Calculated properties

| Crystal | Case | Functional | Remark | Result |
|---|---|---|---|---|
| ZrSiO4 with an amorphous structure | reaction Zr-O + H2O → Zr-OH + H-O of one molecule with one Zr-O bond, lowest among the bonds of this kind examined | r2SCAN on r2SCAN+rVV10 geometries | the same calculation in r2SCAN+rVV10 missed its lab check on reaction energies; a learned potential made the glass; the search is unsure in glasses with a metal; the attacked bond doesn't fully break | net reaction energy E_rxn (reference: molecule in vacuum and empty glass matrix, negative values favorable) -1.30 eV |
| bare Pt(111) | reaction HfCl4 → HfCl3* + Cl*, 1.07 nm² cell | optB88-vdW//r2SCAN+rVV10 | not checked against measurements; its electronic state is in doubt | ΔEr for forming the adsorbed products from the non-interacting reactants -1.47 eV |
| the reaction Rh(acac)(CO)2* → Rh(acac)(CO)* + CO* on Si-terminated MnP-type RhSi(011) (axes b < a < c) | acac: acetylacetonate | optB88-vdW//rev-vdW-DF2 | this method puts whole depositions too far uphill | ΔE_rxn (species adsorbed separately) -0.33 eV |
| the reaction Ti(C2H5)I3* → Ti(C2H4)I3* + H* on Al-terminated γ-TiAl(110) | - | optB88-vdW//rev-vdW-DF2 | this method puts whole depositions too far uphill | ΔE_rxn (species adsorbed separately) 0.06 eV |
| reaction Ru(PhEt)* → Ru* + PhEt* on Ru(10-11) | PhEt: ethylbenzene | RPBE//rev-vdW-DF2 | this method puts whole depositions too far uphill | ΔE_rxn (species adsorbed separately) 0.33 eV |
| surface step NiCl2* + SiCl3* → NiCl* + SiCl4* on the Ni/Si-terminated (111) face of NiSi | - | r2SCAN+rVV10//rev-vdW-DF2 | this method puts whole depositions too far uphill | ΔE_rxn (species adsorbed separately) 0.89 eV |
| cleavage of bromine from surface-bound WBr2, with WBr and Br both staying adsorbed, on tetragonal WSi2(112) terminated by silicon | - | r2SCAN+rVV10//rev-vdW-DF2 | this method puts whole depositions too far uphill | ΔE_rxn (species adsorbed separately) -0.30 eV |
| the reaction CH3CH* → CH2CH* + H* on Si-terminated C49-TiSi2(021) (axes a < c < b) | - | optB88-vdW//rev-vdW-DF2 | not checked against measurements | ΔE_rxn (species adsorbed separately) -0.13 eV |
| reaction Al(EtCp)(CH3)2* → Al(CH3)2* + (EtCp)* on Al/Ni-terminated NiAl(110) | - | optB88-vdW//rev-vdW-DF2 | this method puts whole depositions too far uphill | ΔE_rxn (species adsorbed separately) -0.31 eV |
| otherwise H-terminated Si(001)-(2×1) with nonrebonded SB steps | reaction SiH2(g) → SiH2* (addition to dangling bonds; the Si atom bridges the two sites) at two neighbouring atoms of a step's edge (bare Si and bare Si), surface supercell of 4.73 nm² | rev-vdW-DF2//r2SCAN+rVV10 | not checked against measurements; a structure isn't fully relaxed | overall reaction energy, from the separated reactants to the product -3.80 eV |
| amorphous HfO2 film surface with an areal OH density of 6.7/nm² | reaction C4H12NSi* + H2O → C4H13NOSi + H* at a full inhibitor layer of bis(dimethylamino)dimethylsilane (bound by SiMe2(NMe2)2 + H* → SiC4H12N* + C2H7N; 1.7 per nm²), supercell area of 1.19 nm² | optB88-vdW//r2SCAN+rVV10 | r2SCAN+rVV10 missed its lab check on layers' densities and losses; one patch of a glass that a learned potential made | ΔEr for forming the adsorbed products from the non-interacting reactants 0.39 eV; reaction energy including product desorption, relative to the separated reactants 1.13 eV; desorption energy of the gaseous by-product 0.74 eV |
| the reaction CH3Cl* → CH3* + Cl* on Mo(321) | - | rev-vdW-DF2 | not checked against measurements | ΔE_rxn (species adsorbed separately) -2.74 eV |
| Cl-terminated Si0.5Ge0.5(100)-(2×1) with one Cl per dimer atom | etch step (*Si)2SiCl2 → the surface without it + SiCl2(g) (SiCl2 leaving; once the site has reacted with 1 Cl2), Si site with initial bond lengths Si–Cl 2.04 and 2.06 Å, Si–Si 2.33 and 2.33 Å, cleavage of the 2.33 Å bond, 1.22 nm² surface cell | HSE06-D3(BJ)//r2SCAN+rVV10 | r2SCAN+rVV10 missed its lab check on desorption; includes the strain of a crowded layer; one random arrangement of the alloy | ΔE for the reaction giving separated products 2.22 eV |
| H atom transfer from adsorbed CH3CHCHC to the Al-terminated θ-CuAl2(001) surface, leaving CH3CCHC* | - | optB88-vdW//rev-vdW-DF2 | not checked against measurements; the surface itself rearranges | ΔE_rxn (species adsorbed separately) 0.40 eV |
| amorphous TiO2 film surface with an areal OH density of 4.1/nm² | reaction O-H* + Hf(NMe2)4 → O-Hf(NMe2)3* + HNMe2 (Hf(NMe2)4 = tetrakis(dimethylamido)hafnium), supercell area of 1.46 nm² | optB88-vdW//r2SCAN+rVV10 | not checked against measurements; one patch of a glass that a learned potential made | ΔEr for forming the adsorbed products from the non-interacting reactants -3.32 eV; reaction energy including product desorption, relative to the separated reactants -1.91 eV; desorption energy of the gaseous by-product 1.41 eV |
| the reaction SiF4* → SiF3* + F* on Si-terminated NbSi2(10-12) | - | r2SCAN+rVV10//rev-vdW-DF2 | not checked against measurements | ΔE_rxn (species adsorbed separately) -0.27 eV |
| the reaction Al(C2H5)3Cl* + RuCl3* → Al(C2H5)2Cl* + Ru(C2H5)Cl3* on Al-terminated RuAl(100) | - | rev-vdW-DF2 | this method puts whole depositions too far uphill; a pose with a barely broken bond is lower; a bond is so stretched that an adsorbate may be little more than its pieces | ΔE_rxn (species adsorbed separately) -1.00 eV |
| C-N bond scission in adsorbed CN to give C* + N* on Co/Si-terminated CoSi(100) | - | optB88-vdW//rev-vdW-DF2 | not checked against measurements; the surface itself rearranges | ΔE_rxn (species adsorbed separately) 1.01 eV |
| C96H54 model of a-C:H at 36 at% H | reaction C=C + HF → C(F)-CH of one molecule with one C=C bond, lowest among the bonds of this kind examined | PBE0-D3(BJ) on r2SCAN+rVV10 geometries | the same calculation in r2SCAN+rVV10 missed its lab check on reaction energies; the glass is a bond-switching model | net reaction energy E_rxn (reference: molecule in vacuum and empty glass matrix, negative values favorable) -1.29 eV |
| model SiOCH: methylated a-SiO2, 2.8 Si-CH3 nm⁻², 1.4 OH nm⁻² | reaction hexyne → C6H10(CH3)* (in which the surface's Si-C bond parts, with what it took from the surface in brackets; hexyne = 3-hexyne), supercell area of 1.45 nm² | rev-vdW-DF2//r2SCAN+rVV10 | not checked against measurements; one patch of a glass that a learned potential made; the slab may have a lower form | ΔEr for forming the adsorbed products from the non-interacting reactants -0.39 eV |
| GeO2 with an amorphous structure | reaction Ge-O + HF → Ge-F + H-O of one molecule with one Ge-O bond, lowest among the bonds of this kind examined | r2SCAN on r2SCAN+rVV10 geometries | the same calculation in r2SCAN+rVV10 missed its lab check on reaction energies; a learned potential made the glass | net reaction energy E_rxn (reference: molecule in vacuum and empty glass matrix, negative values favorable) -0.86 eV |
| AlN(0001) with 0.75 ML NH2 + 0.25 ML NH3 on the surface Al atoms | reaction N-H* + HfI4 → N-HfI3* + HI, supercell area of 1.00 nm² | r2SCAN+rVV10 | not checked against measurements; the polar slab has an unscreened field | reaction energy including product desorption, relative to the separated reactants -1.10 eV |
| amorphous Al2O3 film surface with an areal OH density of 7.2/nm² | reaction Hacac → acac* + H* (by O-H scission; Hacac = acetylacetone (enol)), supercell area of 1.11 nm² | rev-vdW-DF2//r2SCAN+rVV10 | not checked against measurements; one patch of a glass that a learned potential made; the slab has a lower form | adsorbed-product state energy with respect to the isolated reactants (with annealing of the surface) -0.99 eV |
| Cl–H bond scission in adsorbed HCl to give adatoms on iodine-precovered Rh(111) (6.0 I atoms/nm²) | A = 1.01 nm² | optB88-vdW//rev-vdW-DF2 | not checked against measurements | ΔE_rxn (species adsorbed separately) -0.60 eV |
| bare (100) face of TiN | reaction Ru(tmm)(CO)3 → Ru(tmm)(CO)2* + CO* (Ru(tmm)(CO)3 = tricarbonyl(trimethylenemethane)ruthenium) at a full inhibitor layer of bis(dimethylamino)dimethylsilane (bound by SiMe2(NMe2)2 → SiC4H12N* + C2H6N*; 1.1 per nm²), supercell area of 1.78 nm² | optB88-vdW//r2SCAN+rVV10 | not checked against measurements | ΔEr for forming the adsorbed products from the non-interacting reactants 0.17 eV |
| H atom transfer from adsorbed CH2OH to the Si-terminated Mo3Si(110) surface, leaving HCHO* | - | optB88-vdW//rev-vdW-DF2 | not checked against measurements | ΔE_rxn (species adsorbed separately) 0.10 eV |
| pristine Co(0001) | reaction [C2H5O]* + MoO2Cl2 → Cl* + [C2H5O]MoO2Cl at a full inhibitor layer of ethanol (bound by EtOH → C2H5O* + ½ H2; 5.4 per nm²), supercell area of 1.47 nm² | optB88-vdW//r2SCAN+rVV10 | not checked against measurements; the separated products may be too high | reaction energy including product desorption, relative to the separated reactants -0.13 eV |
| surface reaction NH2NH(ads) → NHNH(ads) + H(ads) on the Mo/N-terminated (001) plane of β-Mo2N | - | rev-vdW-DF2 | not checked against measurements | ΔE_rxn (species adsorbed separately) -0.75 eV |
| disordered RuO2 on Ru(0001) with an OH density of 3.8 nm⁻² (ruthenium native-oxide model) | reaction Ru(tmm)(CO)3 → Ru(tmm)(CO)2* + CO (Ru(tmm)(CO)3 = tricarbonyl(trimethylenemethane)ruthenium) at a full inhibitor layer of butanethiol (bound by BuSH + OH* → C4H9S* + H2O; 3.8 per nm²), less one molecule per cell,, supercell area of 1.57 nm² | rev-vdW-DF2//r2SCAN+rVV10 | not checked against measurements; its electronic state is in doubt; one patch of a glass that a learned potential made; the reference layer relaxed to a lower form | ΔEr for forming the adsorbed products from the non-interacting reactants 0.78 eV; reaction energy including product desorption, relative to the separated reactants 2.05 eV |
| dissociation of adsorbed N2 into 2 N adatoms on Si-terminated tetragonal MoSi2(112) at an initial N coverage of 9.7 nm⁻² | A = 1.24 nm² | r2SCAN+rVV10//rev-vdW-DF2 | not checked against measurements; the surface itself rearranges; the layer rearranges into a lower form than its reference; the layer has a lower arrangement that the search missed; may include a further rebuilding of the surface | ΔE_rxn (species adsorbed separately) -1.02 eV |
| the reaction Sc(Me-amd)Cp2* + H* → ScCp2* + HMe-amd* on Al/Sc-terminated Al3Sc(111) | HMe-amd: N,N'-dimethylacetamidine, Me-amd: N,N'-dimethylacetamidinate | RPBE//rev-vdW-DF2 | this method puts whole depositions too far uphill | ΔE_rxn (species adsorbed separately) 0.93 eV |
| hydroxylated m-ZrO2(-111), bridging OH coverage 4.5 nm⁻² | reaction O-H* + Ru(tmm)(CO)3 → O-Ru(CO)3(tmm·H)* (Ru(tmm)(CO)3 = tricarbonyl(trimethylenemethane)ruthenium) at a full inhibitor layer of 3-hexyne (bound by hexyne + H* → C6H11*; 3.0 per nm²), supercell area of 1.33 nm² | rev-vdW-DF2//r2SCAN+rVV10 | not checked against measurements | ΔEr for forming the adsorbed products from the non-interacting reactants 2.60 eV |